DFT results

When monoclinic Cu3 O3 Sc1 (space group P2, monoclinic) is calculated with r2SCAN, the formation energy from the elements is -1.58 eV atom⁻¹. We ran HSEsol on monoclinic Li8 Na4 Sn3 Te12 (space group C2, monoclinic) and found that its formation energy from the elements is -0.75 eV atom⁻¹. When V3O7 (space group P21/m) is calculated with r2SCAN+U+rVV10, the formation energy from the elements is -2.28 eV atom⁻¹. Experiment gives V3O7 (C2/c) a formation enthalpy of -2327.9 kJ/mol (298 K). When HfCr9 (space group P4/mmm) is calculated with r2SCAN+rVV10, the formation energy from the elements is 0.06 eV atom⁻¹. When monoclinic O2 P1 (space group Cm, monoclinic) is calculated with r2SCAN+rVV10, the formation energy from the elements is -1.98 eV atom⁻¹. We ran r2SCAN+U on orthorhombic Ba1 Cu1 Fe1 O3 (space group Pna2_1, orthorhombic) and found that its formation energy from the elements is -1.83 eV atom⁻¹. We ran r2SCAN on orthorhombic Ni3 Si1 Ta1 (space group Imm2, orthorhombic) (no spin) and found that its formation energy from the elements is -0.48 eV atom⁻¹. When YRhOsS5 (space group C2/m) is calculated with r2SCAN+rVV10, the formation energy from the elements is -1.06 eV atom⁻¹.